Within HSE06, Pb<sub>2</sub>Sn<sub>2</sub>TeSe<sub>3</sub> in Cm, no. 8 (remark: doubtful: it includes the strain energy of another functional's geometry) is found to have an energy of mixing from PbSnSe2 and PbSnTe2 in the P21/m structure of 23.16 meV/atom.